We ran r2SCAN on FeSeS (space group P2<sub>1</sub>3, #198) and found that its shear modulus is 123.5 GPa and its Young's modulus is 285 GPa. When Sc<sub>3</sub>Ni<sub>2</sub>PdAl<sub>3</sub> (space group P-62m, #189) is calculated with r2SCAN, the shear modulus is 38 GPa and the Young's modulus is 103 GPa. When NiGa<sub>4</sub>SiS<sub>4</sub> (space group I-4, #82) is calculated with r2SCAN, the shear modulus is 41.2 GPa and the Young's modulus is 106 GPa. We ran r2SCAN on C14 Ta<sub>2</sub>Ni<sub>3</sub>Si (nonmagnetic calculation) and found that its shear modulus is 126 GPa and its Young's modulus is 323 GPa. When barium uranate (BaUO<sub>4</sub>) (space group R-3m, #166) is calculated with r2SCAN, the shear modulus is 33 GPa and the Young's modulus is 91 GPa. When RbMgPdF<sub>5</sub> (space group Imma, #74) is calculated with r²SCAN+rVV10, the shear modulus is 19 GPa and the Young's modulus is 50 GPa. When CaCo2P2 (space group I4/mmm) (no spin) is calculated with PBE, the shear modulus is 36 GPa and the Young's modulus is 93 GPa. When BaRuPdSb<sub>2</sub> (space group P4/nmm, #129) is calculated with r2SCAN, the shear modulus is 32 GPa and the Young's modulus is 82 GPa. We ran r2SCAN on TiNi<sub>2</sub>Be<sub>3</sub> (space group P6/mmm, #191) and found that its shear modulus is 98 GPa and its Young's modulus is 246 GPa. We ran PBE on ZrSiH (space group Cmcm) and found that its shear modulus is 49 GPa and its Young's modulus is 131 GPa. We ran r²SCAN+rVV10 on lead titanate (PbTiO<sub>3</sub>) (space group R-3, #148) and found that its shear modulus is 31 GPa and its Young's modulus is 75 GPa. In the lab, PbTiO3 (P4mm) shows a Young's modulus of 81 GPa (298 K). We ran r2SCAN on LuAuSi (space group P-6m2, #187) and found that its shear modulus is 45 GPa and its Young's modulus is 116 GPa. We ran r2SCAN on Cr<sub>3</sub>AlB<sub>2</sub> (space group Pmm2, #25) (nonmagnetic calculation) and found that its shear modulus is 144 GPa and its Young's modulus is 359 GPa. We ran r2SCAN on Hf<sub>2</sub>ZrS (space group R3m, #160) and found that its shear modulus is 69 GPa and its Young's modulus is 175 GPa. When Zr3Si2B4 (space group Immm) is calculated with PBE, the shear modulus is 140 GPa and the Young's modulus is 333 GPa. When Eu<sub>2</sub>BeSi<sub>3</sub> (space group P6/mmm, #191) is calculated with r2SCAN, the shear modulus is 62.9 GPa and the Young's modulus is 146 GPa. We ran r2SCAN on LiYTe<sub>2</sub> (space group I4<sub>1</sub>/amd, #141) and found that its shear modulus is 25 GPa and its Young's modulus is 62 GPa. We ran r2SCAN on Na<sub>2</sub>PdP (space group P6<sub>3</sub>/mmc, #194) and found that its shear modulus is 21 GPa and its Young's modulus is 53 GPa. When TiVCN (space group P4/mmm) is calculated with r2SCAN, the shear modulus is 212 GPa and the Young's modulus is 510 GPa. We ran r2SCAN on ReCoB (space group Pnma, #62) and found that its shear modulus is 148 GPa and its Young's modulus is 392 GPa. We ran r2SCAN on Pb<sub>3</sub>Sb<sub>4</sub>O<sub>13</sub> (space group R3m, #160) and found that its shear modulus is 84 GPa and its Young's modulus is 210 GPa. When MnAlSi (space group Fdd2) is calculated with r2SCAN, the shear modulus is 110 GPa and the Young's modulus is 253 GPa. We ran r2SCAN on LuAg<sub>2</sub>Si<sub>2</sub> (space group I4/mmm, #139) and found that its shear modulus is 52 GPa and its Young's modulus is 136 GPa. When VFeP (space group Pnma, #62) is calculated with r2SCAN, the shear modulus is 138 GPa and the Young's modulus is 345 GPa.